Calculated properties

NiPtGe2 in P21/m, no. 11 by r2SCAN → average volume per atom 15 Å3/atom
cubic KMgCl3 by r2SCAN → average volume per atom 25 Å3/atom